1. Ta2Si in P-3m1, -2% biaxial strain in the (10-10) plane: hybrid DFT (HSE06) lowest optical phonon frequency at Γ (imaginary shown as negative) 121.9 cm^-1
2. Ca8Cd3Ag in P422, no. 89: PET-MAD-S 1.6 (machine-learned potential) lowest optical phonon frequency at Γ (imaginary shown as negative) 28.74 cm^-1
3. rutile VO2 in P42/mnm, -0.75% biaxial strain in the (110) plane: SevenNet-0 (machine-learned potential) lowest optical phonon frequency at Γ (imaginary shown as negative) 39.68 cm^-1
4. Li2H6PtO6 in P-3, no. 147, under biaxial strain of -2.25% in the (0001) plane: MACE-MPA-0+D3(BJ) (machine-learned potential) lowest optical phonon frequency at Γ (imaginary shown as negative) 198.1 cm^-1
5. TiMo2N in P4/nmm: DFT (PBEsol) lowest optical phonon frequency at Γ (imaginary shown as negative) 102.0 cm^-1, basal-plane resistivity due to electron-phonon scattering at room temperature 22.12 μΩ·cm, c-axis ρe-ph at room temperature 50.79 μΩ·cm, λe-ph 0.659, electron MFP at room temperature 5.717 nm
6. CGe2Si2 in Imm2, no. 44: DFT (PBEsol) lowest optical phonon frequency at Γ (imaginary shown as negative) 69.16 cm^-1
7. Rh3Ir in Pm-3m, +3% uniaxial strain along [001]: DFT (PBEsol) lowest optical phonon frequency at Γ (imaginary shown as negative) 143.7 cm^-1
8. TaRhCoZn in I-4m2, no. 119, P = 10 GPa: hybrid DFT (HSE06) lowest optical phonon frequency at Γ (imaginary shown as negative) 158.8 cm^-1
9. WCrSi2C4 in P3m1, on the lattice of WMoSi2C4: SevenNet-0 (machine-learned potential) lowest optical phonon frequency at Γ (imaginary shown as negative) 67.73 cm^-1
10. OsRuFe2P8 in C2/m, no. 12, uniaxial strain ∥ [001]: +2%, transverse dimensions constant: SevenNet-0+D3(BJ) (machine-learned potential) lowest optical phonon frequency at Γ (imaginary shown as negative) -156.9 cm^-1
11. Ba2GeO4 in I4/mmm, no. 139: DFT (PBEsol) lowest optical phonon frequency at Γ (imaginary shown as negative) 102.3 cm^-1
12. Ti2Os in P-3m1: hybrid DFT (HSE06) lowest optical phonon frequency at Γ (imaginary shown as negative) 141.5 cm^-1
13. CdN6 in C2, no. 5: DFT (r2SCAN) lowest optical phonon frequency at Γ (imaginary shown as negative) 52.52 cm^-1, one-third of the trace of the high-frequency dielectric tensor 3.329, n∞ (orientational average) 1.825
14. LaTiNi2Zn in I-4m2: DFT (PBEsol) lowest optical phonon frequency at Γ (imaginary shown as negative) 93.47 cm^-1
15. K2CsSbO4 in I-4, no. 82: DFT (LDA) lowest optical phonon frequency at Γ (imaginary shown as negative) 39.76 cm^-1
16. MnAlSn in Pnma, no. 62, under biaxial strain of -0.8% in the (001) plane: DFT (PBEsol) lowest optical phonon frequency at Γ (imaginary shown as negative) 95.89 cm^-1
17. Cs2MoF5 in P4/mmm, no. 123: PET-OMat-S (machine-learned potential) (remark: not the ground state) lowest optical phonon frequency at Γ (imaginary shown as negative) 36.03 cm^-1
18. HfNb4 in C2/m, no. 12: DFT (r2SCAN) lowest optical phonon frequency at Γ (imaginary shown as negative) 52.11 cm^-1
19. ZnGaAlS2O2 in C2, no. 5: MACE-MPA-0 (machine-learned potential) lowest optical phonon frequency at Γ (imaginary shown as negative) 89.43 cm^-1
20. La4CuIn3 in Pmm2, no. 25, +0.5% [010] uniaxial strain: PET-OMat-S (machine-learned potential) lowest optical phonon frequency at Γ (imaginary shown as negative) 22.02 cm^-1
21. MgCuAl in Imma, no. 74: DFT (PBEsol) lowest optical phonon frequency at Γ (imaginary shown as negative) 88.97 cm^-1, λe-ph 0.195, electron MFP at room temperature 23.65 nm
22. PbGe in C2/m, no. 12, P = 2 GPa: DFT (r2SCAN) lowest optical phonon frequency at Γ (imaginary shown as negative) 24.09 cm^-1
23. TaSe2 in R-3m, +1% biaxial strain in the (0001) plane: r2SCAN+D3(BJ) lowest optical phonon frequency at Γ (imaginary shown as negative) 150.2 cm^-1
24. TiRuAl2 in F-43m, no. 216: PET-OMAD-S (machine-learned potential) lowest optical phonon frequency at Γ (imaginary shown as negative) 162.6 cm^-1